Simulation summary

Zr-Rh-Pd-Au compound ZrRhPdAu (Pmmm)
functional: hybrid DFT (HSE06)
remark: without LO-TO splitting
top zone-centre optical mode: 197 1/cm

CaGa2O4 (Fd-3m)
functional: BEEF-vdW
bulk elastic modulus: 139 GPa

hafnium carbide Hf6C (P-31m)
functional: PET-MAD-S 1.6 (machine-learned potential)
bulk elastic modulus: 101 GPa

ordered Ga0.8Al0.2P (I-4)
functional: mTASK
directional harmonic mean hole mass ⟨1/m_h*⟩⁻¹: 0.270 m0

zirconium titanium molybdenum silicide ZrTiMo2Si2 (P4mm)
functional: DFT-PBEsol
density of states within about 0.2 eV of the Fermi energy: 0.648 states/eV per atom

ordered Si0.875Sn0.125 (I-42m)
functional: r2SCAN0
calculated E_gap: 1.73 eV

AcInF6 (R-3m), at 8 GPa
functional: DFT (r2SCAN)
ε(0): 13.6

RaAuTeF (P4/nmm)
functional: DFT (r2SCAN)
D_calc: 9.158 g cm⁻³
average nearest-neighbor distance: 2.816 Å
lattice parameter along the a axis: 4.692 Å
unit-cell edge length c: 9.383 Å
avg. NN distance at the Te site (4 neighbors): 2.873 Å

Hg4MgSTe4 (I-4m2), ε_biax = +1.5% in the (001) plane
functional: r2SCAN+D4
calculated E_gap: 0.16 eV

Cu-Ga compound Cu5Ga (Cmmm), ε_biax = +1% in the (001) plane
functional: PET-OMat-S (machine-learned potential)
E_strain: 0.762 meV atom⁻¹
half-trace of the in-plane stress tensor (compression negative): 0.966 GPa

Rb2InGaH4 (Amm2), on the lattice of K2InGaH4
functional: DFT (r2SCAN)
frequency of the lowest Γ-point optical mode (negative values denote imaginary frequencies): 73.24 1/cm

ordered Sn0.1Ge0.9 (Imm2)
functional: DFT-PBEsol
bulk elastic modulus: 63 GPa

strontium copper oxide SrCu2O2 (I41/amd), uniaxial strain ε = +2% along [001]
functional: HSE03
calculated E_gap: 2.94 eV
experiment: unstrained SrCu2O2 (tetragonal, I41/amd): optical gap 3.3 eV (direct, approximate)

antifluorite Mg2C, ε_biax = +1.5% in the (110) plane
functional: DFT-PBEsol
frequency of the lowest Γ-point optical mode (negative values denote imaginary frequencies): 355.2 1/cm

Nb-Pd compound Nb2Pd3 (Immm), uniaxial strain ε = +3% along [010]
functional: DFT-PBEsol
frequency of the lowest Γ-point optical mode (negative values denote imaginary frequencies): 81.05 1/cm

sodium platinum oxide Na2PtO2 (P-3m1)
functional: DFT (r2SCAN)
frequency of the lowest Γ-point optical mode (negative values denote imaginary frequencies): 125.3 1/cm